First-principles data

* zinc blende aluminium arsenide, V_As–H_i center, minimum-energy configuration at every charge state: DD-r2SCAN (remark: not checked against measurements) lowest principal value of the defect elastic dipole, q = +2, Fermi energy at the valence-band maximum (expansion positive) 2.6 eV, middle principal elastic dipole moment at charge +2, Fermi level at VBM (sign convention: positive expands the crystal) 4.4 eV, largest principal value of the elastic dipole tensor in charge state +2 with the Fermi level at the VBM (positive for lattice expansion) 4.4 eV
* amorphous indium zinc oxide with an atomic In:Zn ratio of 1:1, In atom (neighbours O at 2.04, 2.11, 2.12, 2.27 and 2.40 Å; nearest metal Zn at 3.27 Å; 5.8 Å from the defect) at an O vacancy (charge +1; the missing O was bonded to 1 In and 3 Zn; nearest metals In at 1.8 Å, Zn at 1.9 Å, Zn at 2.2 Å, Zn at 2.6 Å and Zn at 3.3 Å): r2SCAN (remark: a learned potential made the glass; it may ionize in a larger cell; this form is never the stable one in HSE06) integrated s spin density within the atom's PAW sphere 0.002 electrons, spin-up minus spin-down p occupancy of the atom's PAW sphere 0.000 electrons, n_d↑ − n_d↓ in the atom's PAW sphere 0.000 electrons
* homogeneous gas reaction in which CuI oxidatively adds SiH2Cl2 to afford CuH(SiHCl2)I: PW6B95-D3(BJ)//ωB97X-D3(BJ) (remark: the same calculation in ωB97M-V missed its lab check on transition metals' reaction enthalpies; a species has a lower, rearranged form; a species is a high-lying triplet, not what would really form) heat of reaction ΔH at 298 K 183.9 kJ/mol
* adsorbed SiHI2 on Mo(111): r2SCAN+rVV10//rev-vdW-DF2 (remark: the same calculation in rev-vdW-DF2 missed its lab check; some starts fell apart, so it may be short-lived) ΔE_f (vs. HI(g), SiH4(g), H2(g)) -4.65 eV